{"formula": "MnAs₂O₆", "sg": "P-31m, no. 162", "xc": "r2SCAN+U shifted to the HSE06 gap", "refractive index at 589 nm (E ⊥ c)": 1.95, "n_c(589 nm)": 1.89}
{"formula": "CaNi₂(P₂O₇)₂", "sg": "P1, no. 1", "xc": "r2SCAN+U shifted to the HSE06 gap", "refractive index at 589 nm at 36° to the c axis": 1.16, "principal refractive index at 589 nm (33° from a)": 1.77, "n(589 nm) at 42° from the b axis": 1.97}
{"formula": "lithium manganese silicate", "sg": "Pc, no. 7", "xc": "r2SCAN+U shifted to the HSE06 gap", "n(589 nm) nearly ⊥ ab": 1.68, "real part of the refractive index for E ∥ b at 589 nm": 1.69, "principal refractive index at 589 nm (5° from a)": 1.69}
{"formula": "Bi₂MgPtO₆", "sg": "P2₁/c, no. 14", "xc": "r2SCAN shifted to the HSE06 gap", "real part of the refractive index for E ∥ b at 589 nm": 2.54, "refractive index along c* at a wavelength of 589 nm": 2.55, "n_a(589 nm)": 2.73}
{"formula": "C₁₀H₁₁N₃O₅", "sg": "P-1, no. 2", "xc": "r2SCAN+rVV10 shifted to the HSE06 gap", "principal refractive index at 589 nm (8° from a)": 1.56, "index of refraction at 589 nm for light polarized almost perpendicular to the ac-plane": 1.83, "refractive index along c* at a wavelength of 589 nm": 2.00}
{"formula": "KReO2F4", "sg": "P-421m", "xc": "r2SCAN+rVV10 shifted to the HSE06 gap", "refractive index at 589 nm (E ⊥ c)": 1.66, "n_c(589 nm)": 1.65}
{"formula": "Cs3Tm3NpS8", "sg": "R-3m", "xc": "r2SCAN+rVV10 shifted to the HSE06 gap", "refractive index at 589 nm (E ⊥ c)": 2.22, "n_c(589 nm)": 2.09}
{"formula": "Zn₂Mn(PO₄)₂", "sg": "P-1, no. 2", "xc": "r2SCAN+U shifted to the HSE06 gap", "refractive index at 589 nm at 27° to the c axis": 1.70, "n(589 nm) at 25° from the b axis": 1.73, "principal refractive index at 589 nm (58° from a)": 1.74}
{"formula": "SrSbTeO6", "sg": "P-31c", "xc": "r2SCAN shifted to the HSE06 gap", "refractive index at 589 nm (E ⊥ c)": 1.65, "n_c(589 nm)": 1.88}
{"formula": "CrMoSe₂S₂", "sg": "P-6m2, no. 187", "xc": "r2SCAN+rVV10 shifted to the HSE06 gap", "refractive index at 589 nm (E ⊥ c)": 4.32, "n_c(589 nm)": 3.55}
{"formula": "BaSrCdAsP", "sg": "Cmc21", "xc": "r2SCAN+rVV10 shifted to the HSE06 gap", "n_a(589 nm)": 3.63, "real part of the refractive index for E ∥ b at 589 nm": 3.72, "n_c(589 nm)": 3.35}
{"formula": "YMoN₃", "sg": "Pmc2₁, no. 26", "xc": "r2SCAN shifted to the HSE06 gap", "n_a(589 nm)": 3.23, "real part of the refractive index for E ∥ b at 589 nm": 3.38, "n_c(589 nm)": 2.95}
{"formula": "Ca₂MnNbO₆", "sg": "P2₁/c, no. 14", "xc": "r2SCAN+U shifted to the HSE06 gap", "refractive index at 589 nm at 52° to the c axis": 2.26, "principal refractive index at 589 nm (39° from a)": 2.38, "n(589 nm) at 35° from the b axis": 2.42}
{"formula": "Li₇OF₅", "sg": "Cmcm, no. 63", "xc": "r2SCAN shifted to the HSE06 gap", "n_a(589 nm)": 1.43, "real part of the refractive index for E ∥ b at 589 nm": 1.46, "n_c(589 nm)": 1.46}
{"formula": "Sr₂InZrS₅", "sg": "Cmc2₁, no. 36", "xc": "r2SCAN shifted to the HSE06 gap", "n_a(589 nm)": 1.47, "real part of the refractive index for E ∥ b at 589 nm": 2.45, "n_c(589 nm)": 2.81}
{"formula": "C₈H₉ClN₄O", "sg": "P-1, no. 2", "xc": "r2SCAN+rVV10 shifted to the HSE06 gap", "refractive index at 589 nm at 53° to the c axis": 1.53, "principal refractive index at 589 nm (18° from a)": 1.90, "n(589 nm) at 25° from the b axis": 2.11}
{"formula": "Ba2SiPo2S2", "sg": "P21/m", "xc": "r2SCAN shifted to the HSE06 gap + spin-orbit coupling", "real part of the refractive index for E ∥ b at 589 nm": 2.77, "refractive index (589 nm, nearly ⊥ bc plane)": 2.85, "refractive index at 589 nm at 3° to the c axis": 3.50}
{"formula": "Rb₃MnBr₅", "sg": "I4/mcm, no. 140", "xc": "r2SCAN+U+rVV10 shifted to the HSE06 gap", "refractive index at 589 nm (E ⊥ c)": 1.74, "n_c(589 nm)": 1.75}
{"formula": "SrB₂C₂", "sg": "I4/mcm, no. 140", "xc": "r2SCAN shifted to the HSE06 gap", "refractive index at 589 nm (E ⊥ c)": 3.15, "n_c(589 nm)": 1.92}
{"formula": "C₁₈H₁₄ClP", "sg": "P-1, no. 2", "xc": "r2SCAN+rVV10 shifted to the HSE06 gap", "refractive index at 589 nm at 17° to the c axis": 1.82, "principal refractive index at 589 nm (29° from a)": 1.92, "n(589 nm) at 25° from the b axis": 1.98}
{"formula": "CdO", "sg": "P63/m", "xc": "r2SCAN shifted to the HSE06 gap", "refractive index at 589 nm (E ⊥ c)": 2.23, "n_c(589 nm)": 2.08, "experiment": "CdO (phase not stated): refractive index 2.49 (lithium light)"}
{"formula": "Na₄Pa₃NpN₈", "sg": "R-3m, no. 166", "xc": "r2SCAN shifted to the HSE06 gap", "refractive index at 589 nm (E ⊥ c)": 2.73, "n_c(589 nm)": 2.23}
{"formula": "(NH₄)₂CrF₅·6H₂O", "sg": "P-3c1, no. 165", "xc": "r2SCAN+U+rVV10 shifted to the HSE06 gap", "refractive index at 589 nm (E ⊥ c)": 1.45, "n_c(589 nm)": 1.48}
{"formula": "NaAg2RhCl8", "sg": "P-1", "xc": "r2SCAN+rVV10 shifted to the HSE06 gap", "principal refractive index at 589 nm (28° from a)": 1.80, "n(589 nm) at 24° from the b axis": 1.99, "refractive index at 589 nm at 27° to the c axis": 2.02}